DFT results

ωB97M-V/SMD//B3LYP-D4 gives the first transition state in the aqueous oxidation of the Ge-Si bond of Ge(SiH3)(OH)2-SiH3 (a cluster model of SiGe) by H2O2 (6 further explicit waters, etchant at 1 mol/L, multistep oxidation; at this point: Si-O forms and 2 H transfers) a bond order (Wiberg) of the Ge–Si linkage to the departing fragment of 0.89, an IAO atomic charge at the Ge centre of 0.78 e and an IAO atomic charge on the departing Si atom of 0.57 e.